Simulation summary

With r²SCAN, we obtain for YCu2PbP2 (P-3m1) a V/N of 18.9 Å³/atom.